Calculated properties

Within PET-OMat-S (machine-learned potential), Ag2HgSnS2Te2 in Aem2 (remark: without LO-TO splitting) is found to have a highest optical phonon frequency at Γ of 300 cm⁻¹.

triclinic ordered ZnGeP0.5As1.5 in P1 (-1% uniaxial strain parallel to [100]) was studied in r2SCAN, where its longest As–X distance (X = first-shell neighbor) equals 2.529 Å and its strain averaged over the two transverse directions equals 0.234 %.

L10 NiPt in P4/mmm (-1.2% biaxial strain in the (100) plane) was studied in HSE06, where its volume equals 13 A^3/atom.

Within HSE06, rhombohedral LaYSbAs in R3m is found to have a mean density of states in a window of roughly ±0.2 eV centred on E_F of 0.084 states/eV per atom, a Hill-averaged shear modulus G_H of 41.42 GPa, an E_VRH of 102.9 GPa, an elastic stiffness coefficient c11 of 116.6 GPa, an elastic stiffness coefficient c12 of 34.27 GPa and an elastic stiffness coefficient c13 of 47.04 GPa.